Computed values

TiAl (space group P4/mmm, tetragonal), bound He–vacancy pair, with the vacancy on the Al site,, He coordinated by 5 Ti and 7 Al, one Ti atom displaced from its own site onto the Al sublattice
functional: RPBE on rescaled r2SCAN geometries
remark: not checked against measurements; run without spin, though r2SCAN would give the crystal moments
ZPE-uncorrected E_bind(He_i–vacancy) with attraction taken as positive: 2.23 eV
energy released when the vacancy captures an interstitial He atom (positive if exothermic, with r²SCAN zero-point correction): 2.28 eV

TaC (space group Fm3̄m, cubic), bound He–vacancy pair, with the vacancy on the C site,, 3 Ta and 3 C around the helium atom
functional: r2SCAN+rVV10 on rescaled r2SCAN geometries
remark: not checked against measurements
ZPE-uncorrected E_bind(He_i–vacancy) with attraction taken as positive: 2.04 eV
energy released when the vacancy captures an interstitial He atom (positive if exothermic, with r²SCAN zero-point correction): 2.10 eV

WSi₂ (space group I4/mmm, tetragonal), bound He–vacancy pair, with the vacancy on the Si site,, 9 Si and 5 W around the helium atom
functional: r2SCAN
remark: not checked against measurements
ZPE-uncorrected E_bind(He_i–vacancy) with attraction taken as positive: 3.83 eV
vacancy trapping energy of interstitial helium with zero-point correction (positive when trapping is favorable): 3.87 eV

OsAl (space group Pm3̄m, cubic), bound He–vacancy pair, with the vacancy on the Os site,, 8 Al and 6 Os around the helium atom
functional: r2SCAN
remark: not checked against measurements
ZPE-uncorrected E_bind(He_i–vacancy) with attraction taken as positive: 3.41 eV
vacancy trapping energy of interstitial helium with zero-point correction (positive when trapping is favorable): 3.41 eV